First-principles data

crystal	symmetry	theory	rigidity modulus [GPa]	Young's modulus [GPa]
Nb2BC	Cmcm	DFT (r2SCAN)	171	424
Ti4Mn2Si5	Ibam	DFT (r2SCAN)	121	287
BaGdCuO2(BO3)	P4bm	DFT (r2SCAN)	64	163
CePd2Ga3	P6/mmm	DFT (r2SCAN)	55	143
orthorhombic perovskite TmFeO3	-	r2SCAN+U+rVV10	96	249
TaMn2B4	Immm	DFT (r2SCAN)	217	510
TbCdGa	P-62m	DFT (r2SCAN)	54	131
orthorhombic MnCoSi	Pnma	DFT (r2SCAN)	93	236
NiZr2N2	I4/mmm	DFT (r2SCAN)	139	349
Ca2Zr7O16	R-3	DFT (r2SCAN)	92	237
La6P5	C2/m	DFT (r2SCAN)	37	93
AlGeSe3	P-31m	r2SCAN+rVV10	19	49
Ba6Bi3O	Cmc2_1	DFT-PBEsol	6	17
Ti3CuAl2N	Fd-3m	DFT (r2SCAN)	126	300
alpha-LiBi	-	r2SCAN+rVV10	11	31
Sr3AlAs3	Cmce	r2SCAN+rVV10	27	68
Mn7ZnN2	P4/mmm	DFT (r2SCAN)	94	229
Ti6Ga2C	P-3m1	DFT (r2SCAN)	75	188
HfVIr	Cmcm	DFT (r2SCAN)	90	239
Sc2CrC3	Pbam	DFT (r2SCAN)	129	311
TaMoB2	Amm2	DFT (r2SCAN)	210	514
Mn5FeCo4	P4/mmm	DFT (r2SCAN)	97	245
BaErCd4	P6/mmm	DFT (r2SCAN)	20	51
V3CP	Cmcm	DFT (r2SCAN)	127	323